Computed values

According to r2SCAN, Ca solute in W at 700 K has a free energy of grain boundary segregation of -1.748 eV, a minimum segregation energy of -2.001 eV and an excess volume per solute atom of 5.080 Å3.
At the r2SCAN level, N solute in Al at 700 K shows a free energy of grain boundary segregation of -0.361 eV, a minimum segregation energy of -0.433 eV and an excess volume per solute atom of 11.774 Å3.
At the r2SCAN level, N solute in Pd at 800 K shows a free energy of grain boundary segregation of -0.311 eV, a minimum segregation energy of -0.595 eV and an excess volume per solute atom of 11.702 Å3.
At the r2SCAN level, Nb in Rh at 650 K shows a free energy of grain boundary segregation of -0.211 eV, a minimum segregation energy of -0.207 eV and an excess volume per solute atom of 3.485 Å3.